Calculated properties

Task: estimate the vdW-DF-C09 result for a Re dopant on a Ru site (Re_Ru) in Ba3Ru2ZnO9 (space group P-3m1) (1-in-4 replacement).
Answer: density of states within about 0.4 eV of the Fermi energy 0.492 states/eV per atom

Q: What does N12 give for Hf3Sb (space group P1)?
A: The density of states within about 0.4 eV of the Fermi energy is 0.723 states/eV per atom.

Task: estimate the PBEsol result for Ti3VPd8 (space group C2/m) (remark: doubtful: it relaxed to a cell whose proportions differ from the given one's by over 8%).
Answer: density of states within about 0.4 eV of the Fermi energy 0.763 states/eV per atom, spin polarization near the Fermi level 0.47 %, highest zone-center phonon frequency of the computed cell 278.3 1/cm, maximum local spin moment 0.840 μ_B and mixing energy relative to VPd2 and TiPd2 in the Immm structure 5.030 meV atom⁻¹

Q: What does WC give for Ti3Mo4RuN8 (space group Cm)?
A: The density of states within about 0.4 eV of the Fermi energy is 0.368 states/eV per atom.

Q: What does r²SCAN+rVV10 give for a neutral Pt-on-Sc antisite (14-fold site) in Sc4Pt2PdAg (space group R-3m) (32-atom cell)?
A: The density of states within about 0.4 eV of the Fermi energy is 0.598 states/eV per atom.

Task: estimate the r²SCAN+rVV10 result for a Mo dopant on a Nb site (Mo_Nb) in Nb2Ni (space group I4/mcm) (1-in-16 replacement).
Answer: density of states within about 0.4 eV of the Fermi energy 0.982 states/eV per atom

Q: What does r2SCAN give for a neutral Zn-on-Ti antisite in HfTiZnGa (space group I-4m2) (32-atom cell)?
A: The density of states within about 0.4 eV of the Fermi energy is 0.653 states/eV per atom.

Q: What does PBEsol give for neutral La on the Ni site (La_Ni) (site 2 of 3) in La2Ni4GeSi3 (space group P-4m2) (30-atom simulation cell)?
A: The density of states within about 0.4 eV of the Fermi energy is 0.529 states/eV per atom.

Q: What does r²SCAN+D3(BJ)-ATM give for the neutral S self-interstitial (S_i) in NbW3S7Se (space group Cm) (24-atom simulation cell) (remark: doubtful: the cells may differ in a second way, such as a distortion that only some of them made, so their differences needn't come from the stated change)?
A: The density of states within about 0.4 eV of the Fermi energy is 0.226 states/eV per atom.

Q: What does r²SCAN+rVV10 give for Bi substituting for Ni in LaNiO3 (space group R-3c) (1 in 8)?
A: The density of states within about 0.4 eV of the Fermi energy is 0.242 states/eV per atom.

Q: What does WC give for PdNiSi2 (space group P21/m)?
A: The density of states within about 0.4 eV of the Fermi energy is 0.312 states/eV per atom.

Task: estimate the LDA+U result for neutral Pu on the Sr site (Pu_Sr) in SrPuO4 (space group R-3m) (24-atom simulation cell) (remark: doubtful).
Answer: density of states within about 0.4 eV of the Fermi energy 0.398 states/eV per atom and spin polarization near the Fermi level 63.46 %

Task: estimate the GFN1-xTB (tight binding) result for TiMo3S2Se6 (space group Cm) (remark: doubtful: it relaxed to a cell whose proportions differ from the given one's by over 8%).
Answer: density of states within about 0.4 eV of the Fermi energy 0.436 states/eV per atom

Q: What does r2SCAN give for Zr2Ti5NiSi8 (space group Pm)?
A: The density of states within about 0.4 eV of the Fermi energy is 0.502 states/eV per atom.

Q: What does PBEsol give for a Se dopant on an O site (Se_O) (next to 1 Mo) in VMoO5 (space group Cm) (1-in-20 replacement)?
A: The density of states within about 0.4 eV of the Fermi energy is 0.336 states/eV per atom.

Task: estimate the HSE06 result for neutral Al on the La site (Al_La) in La3RhAl3Ge2 (space group P31m) (27-atom simulation cell).
Answer: density of states within about 0.4 eV of the Fermi energy 0.309 states/eV per atom

Task: estimate the v2-sregTM result for neutral Pt on the B site (Pt_B) in Sr2CaPt6PdB2 (space group P-1) (36-atom simulation cell).
Answer: density of states within about 0.4 eV of the Fermi energy 0.373 states/eV per atom

Q: What does vdW-DF-cx give for neutral Nb on the Al site (Nb_Al) (site 1 of 6) in Ta2NbNi3Al6 (space group Cm) (36-atom simulation cell)?
A: The density of states within about 0.4 eV of the Fermi energy is 0.630 states/eV per atom.

Q: What does SCAN+rVV10 give for Sc4PAsSb2 (space group P2/m)?
A: The density of states within about 0.4 eV of the Fermi energy is 0.201 states/eV per atom.

Task: estimate the rev-vdW-DF2 result for Ca2Zn3Al (space group P63/mmc).
Answer: density of states within about 0.4 eV of the Fermi energy 0.418 states/eV per atom

Task: estimate the HSE12s result for an In dopant on an Al site (In_Al) in Ag4Zn2Al (space group Cmmm) (1-in-4 replacement) (remark: doubtful).
Answer: density of states within about 0.4 eV of the Fermi energy 0.242 states/eV per atom

Q: What does PBEsol give for Ge substituting for Al in CuGa4Al (space group I4/mcm) (1 in 4)?
A: The density of states within about 0.4 eV of the Fermi energy is 0.332 states/eV per atom.

Q: What does HSE06 give for NdRu2Si2 (space group I4/mmm)?
A: The density of states within about 0.4 eV of the Fermi energy is 0.368 states/eV per atom, the spin polarization near the Fermi level is -2.78 % and the maximum local spin moment is 3.041 μ_B.
Measurements on it find an ordered moment of 3.23 μB (for Nd).

Task: estimate the BEEF-vdW result for Ca9Mg9Pd17AuSi18 (space group R3m).
Answer: density of states within about 0.4 eV of the Fermi energy 0.415 states/eV per atom

Q: What does r2SCAN give for CoPt3Cu4 (space group P-1)?
A: The density of states within about 0.4 eV of the Fermi energy is 0.444 states/eV per atom, the spin polarization near the Fermi level is -22.27 % and the maximum local spin moment is 2.098 μ_B.

Task: estimate the HSE12s result for a Pt dopant on a Pd site (Pt_Pd) in PdAu4Al (space group Amm2) (1-in-6 replacement).
Answer: density of states within about 0.4 eV of the Fermi energy 0.278 states/eV per atom

Q: What does WC give for MgCr4S8 (space group R-3m)?
A: The density of states within about 0.4 eV of the Fermi energy is 0.511 states/eV per atom, the spin polarization near the Fermi level is 86.70 % and the maximum local spin moment is 2.717 μ_B.

Q: What does HISS give for a Sn dopant on a Mg site (Sn_Mg) in Ba3MgO (space group Pm-3m) (1-in-8 replacement)?
A: The density of states within about 0.4 eV of the Fermi energy is 0.690 states/eV per atom.

Q: What does WC give for Y3PtZn2 (space group P-3m1)?
A: The density of states within about 0.4 eV of the Fermi energy is 0.629 states/eV per atom.

Task: estimate the r²SCAN+D3(BJ)-ATM+SOC result for SrIr2In9 (space group P6/mmm).
Answer: density of states within about 0.4 eV of the Fermi energy 0.241 states/eV per atom

Q: What does MS-PBEl give for HfPd6In (space group P4/mmm)?
A: The density of states within about 0.4 eV of the Fermi energy is 0.478 states/eV per atom.

Task: estimate the r²SCAN+D3(BJ) result for NbWS4 (space group P2/m).
Answer: density of states within about 0.4 eV of the Fermi energy 0.450 states/eV per atom and mixing energy relative to NbS2 and WS2 in the R-3m structure 3.433 meV atom⁻¹